Computed values

compound & space group & system & theory & result \\
\hline
MnCoPtAl & F-43m & (110) surface, 4.2 Å film & LDA (VWN) & net magnetization 1.2 Bohr magnetons per atom \\
CuSnBiTe3 & P21/m & (010) surface, 4.2 Å film & DFT-PBEsol & valence band maximum below the vacuum level 4.7 eV \\
V$_4$WRu & - & (110) film, ca. 8 Å thick, outermost ruthenium exchanged for rhodium & DFT (LDA) & density of states within about 0.2 eV of the Fermi energy 1.032 states/eV per atom; spin polarization near the Fermi level -0.47 %; largest local magnetic moment (spin contribution) 0.035 μ_B \\
CaPd$_2$Zn$_2$ & I4/mmm & neutral V$_{\mathrm{Zn}}$ center (4-fold site), supercell size: 30 atoms & DFT-r2SCAN & density of states within about 0.4 eV of the Fermi energy 0.306 states/eV per atom \\
HfZrTi2As2 & I4mm & - & DFT-HSE06 & density of states within about 0.4 eV of the Fermi energy 0.412 states/eV per atom \\
Sb$_2$SeTe$_2$ & - & neutral V$_{\mathrm{Sb}}$ center (next to 2 Se and 4 Te) in a sheet, 20-atom supercell, referenced to the pure elements & DFT-PBEsol & defect formation enthalpy ΔH$_f$ 1.9 eV \\
ZrSnS$_4$ & Pmn2$_1$ & sheet, 1L nanosheet & r²SCAN+rVV10 & ⟨d$_{NN}$⟩ 2.557 Å; thickness between the outermost atoms 2.919 Å; a 3.657 Å; unit-cell parameter b 6.411 Å \\
CrIr$_2$Rh(100) surface & I4/mmm & film thickness 5.7 Å & DFT-PBEsol & theoretical band gap 0.0 eV \\